Calculated properties

crystal	space group	case	theory	work function Φ [eV]	measured
Ni2CuAl4	Amm2	(010) surface, 4.1 Å film	r²SCAN+rVV10	4.34	-
rocksalt GaP (001)	-	slab thickness = 7.6 Å	rSCAN	5.17	GaP (F-43m): work function = 4.7 eV
AgIn	-	(100) film, about 13 Å thick (on the ordered crystal's own axes), with Bi for the outermost In	HSE06 hybrid DFT	4.18	-
AlSn4	Ccce	(001) surface, 6.6 Å film	HSE06 hybrid DFT	4.15	-
orthorhombic Rb2RhCo2S4 (110)	Fmmm	slab thickness = 7.4 Å	DFT-LDA	3.66	-
tetragonal Ti5Ru4Al (110)	P4/mmm	slab thickness = 6.5 Å	HSEsol	4.71	-
hexagonal Mn2Co2SiGe (11-20)	P-6m2	slab thickness = 6.0 Å	vdW-DF2	4.99	-
monoclinic Rh4CoNi5 (110)	C2/m	slab thickness = 10.5 Å	DFT-LDA	4.88	-
Sc3Pt2	-	(10-10) film, about 12 Å thick, with Ni for the outermost Pt	vdW-DF3-opt2	3.78	-
cubic CrIr3 (111)	Pm-3m	slab thickness = 8.7 Å	DFT (PBEsol)	5.43	-
tetragonal Ca5RhPd4 (110)	P4/mmm	slab thickness = 9.9 Å	MVS	3.06	-
orthorhombic NbW2 (010)	Cmmm	slab thickness = 13.5 Å	DFT (PBEsol)	4.64	-